Calculated properties

According to HISS, trigonal Au2CrO2 [P-3m1] ((0001) in-plane biaxial strain of -1%) has a spin polarisation near the Fermi level of 62.71 %, a largest spin moment on one atom of 2.598 μB, an energy relative to the unstrained cell of 2.534 meV/atom and a mean in-plane stress, positive in tension of -3.171 GPa.
According to DD-r²SCANH, tetragonal ordered Mg0.5Zn0.5S [P-4m2] ((001) in-plane biaxial strain of +1%) has a calculated smallest direct gap of 4.423 eV.
At the r²SCAN level, monoclinic Mg5ZnSSe2Te3 [Pm] shows an energy of formation of -1.15 eV/atom.
According to MACE-MPA-0 (machine-learned potential), Ca2PtO4 [Pbam] has a lowest optical phonon at the zone centre (negative if imaginary) of 91.56 cm⁻¹.
According to SevenNet-0+D3(BJ) (machine-learned potential), orthorhombic Sr5CaGeO8 [Immm] has a shear modulus (Hill average) of 54.50 GPa, a Young's modulus (Hill average) of 137.2 GPa, a highest zone-centre vibration of the computed cell of 487.0 cm⁻¹, an energy of mixing from Ca6GeO8 and Sr6GeO8 in the Fm-3m structure of 12.17 meV/atom, a Poisson's ratio (Hill average) of 0.259 and a longitudinal speed of sound in a polycrystal of 6.016 km/s.
At the GGA-PBEsol level, LiSrAs [P-6m2] shows an elastic Debye temperature of 309.2 K.
At the GGA-PBEsol level, Hf3TiIr4 [Imm2] (-1% biaxial strain in the (100) plane) shows a lowest optical phonon at the zone centre (negative if imaginary) of 67.71 cm⁻¹.
According to r²SCAN, monoclinic Ti2TaGe3 [P2/m] has an energy of formation of -0.26 eV/atom.
According to HSE, InAl2N3 [Imm2] has a calculated smallest direct gap of 2.998 eV.
At the r²SCAN+D3(BJ) level, Al3PAsSb [C2221] shows a hole mass (harmonic mean over directions) of 0.331 m_e.
According to HSE, KIn2ClBr2 [I4/mmm] has an energy of formation of -1.17 eV/atom.
According to GGA-PBEsol, tetragonal Ca2La4PdPt5 [I4/mmm] has a bulk modulus of 81 GPa.
According to HSE, trigonal Nb6CN2 [P312] has a calculated band gap of 0.00 eV.
At the optB88-vdW level, VMo2S3Se3 [P3m1] (remark: doubtful) shows a density of states within about 0.2 eV of the Fermi level of 0.494 states/eV per atom and a largest spin moment on one atom of 0.602 μB.
According to GGA-PBEsol, monoclinic ordered Hf0.25Zr0.75Ga [Cm] has an elastic Debye temperature of 379.1 K.
At the PET-OMAD-S+D3(BJ) (machine-learned potential) level, KLiTlTaSe4 [I222] shows an energy of formation of -0.82 eV/atom.
According to PET-OMAD-S (machine-learned potential), MgZn2SeTe2 [P3m1] has a bulk modulus of 46 GPa.
At the ωB97X level, monoclinic AgBS2 [C2/c] ((001) in-plane biaxial strain of -2%) shows a calculated smallest direct gap of 7.639 eV.
At the PBE0-1/3+SOC level, monoclinic Cu2GeSTeSe [P21] shows a calculated band gap of 2.20 eV.
At the LDA level, orthorhombic HfRhNiCu [Pmmm] ((001) in-plane biaxial strain of +0.8%) shows a volume of 13.3 Å³/atom.
According to PBEsol+SOC, tetragonal Ba2MoCuN [P4/mmm] has a net moment of 0.29 μB/atom.
According to HSE06+D3, LaHBrI [R3m] has a lowest optical phonon at the zone centre (negative if imaginary) of 81.04 cm⁻¹.
At the rVV10 level, trigonal ordered PtSe1.5Te0.5 [P3m1] (at a pressure of 1 GPa) shows a volume of 22.4 Å³/atom.
According to r²SCAN, cubic W2ZnO4 [Fd-3m] ((111) in-plane biaxial strain of -2.25%) has a volume of 11.0 Å³/atom.
At the r²SCAN level, monoclinic Lu2NbBiO8 [C2] shows an energy of formation of -2.80 eV/atom.
According to HSE, monoclinic AlNbO4 has a calculated band gap of 5.13 eV.
At the MACE-MPA-0 (machine-learned potential) level, tetragonal SrHg2Al2 [I4/mmm] shows an energy of formation of -0.28 eV/atom.
According to HSE, tetragonal ZnNiP [I4/mmm] (lattice parameters set to MgNiP values) has a density of states within about 0.2 eV of the Fermi level of 0.202 states/eV per atom.
At the HLE17 level, cubic CaPdF6 [Fm-3m] (remark: doubtful) shows a mean electron mass of 2.23 m_e.
According to r²SCAN, PdNi3Si4 [Amm2] (-1% biaxial strain in the (100) plane) has a density of states within about 0.2 eV of the Fermi level of 0.250 states/eV per atom, an energy relative to the unstrained cell of 1.907 meV/atom and a mean in-plane stress, positive in tension of -2.555 GPa.
At the r²SCAN level, rhombohedral Lu2YAlO6 [R-3] shows a lowest optical phonon at the zone centre (negative if imaginary) of 119.1 cm⁻¹, a mean lattice thermal conductivity at 300 K of 8.590 W/(m K), a lattice thermal conductivity across the c axis at 300 K of 9.789 W/(m K), a lattice thermal conductivity along the c axis at 300 K of 6.194 W/(m K) and a mean lattice thermal conductivity at 300 K with a single isotope of each element of 8.592 W/(m K).
At the HSE level, rhombohedral Sr2AlTaO6 [R-3] shows a volume of 11.8 Å³/atom.